Computed values

Within r2SCAN with HSE06 band edges, a Si substitutional on Ga (Si_Ga) in stannite GaZn2CuSe4 is found to have a (+/0) level relative to the valence band maximum of 1.78 eV and a (+/0) level's depth below the conduction band minimum of 0.02 eV.

Within HSE06 hybrid DFT, In on Zn's site in ZnCN2 [I-42d] is found to have a (+/−) level relative to the valence band maximum of 3.11 eV and a (+/−) level's depth below the conduction band minimum of 1.81 eV.

Within r2SCAN+rVV10 with HSE06 band edges, a Mg substitutional on Sb (Mg_Sb) in stibnite Sb2S3 (multiplicity 4, Wyckoff letter c, fractional position 0.35, 0.25, 0.97) (remark: further charges may be stable) is found to have a (+/−) level relative to the valence band maximum of 0.28 eV and a (+/−) level's depth below the conduction band minimum of 1.54 eV.

Within r2SCAN meta-GGA, Sn on Hf's site next to Sr on Hf's site in monoclinic HfO2 [P21/c] (remark: the host may rearrange around Sn_Hf–Sr_Hf(0)) is found to have a (0/2−) level relative to the valence band maximum of 0.51 eV.